Calculations on Mg₄TlAg₃ [Im3̄m] with RPBE yield a formation energy from the elements of -0.16 eV atom⁻¹.

Calculations on L12 Au₃Cu with r²SCAN yield a formation energy from the elements of -0.03 eV atom⁻¹. When Au3Cu (phase not stated) is measured, the formation enthalpy is -16.1 kJ/mol (298 K).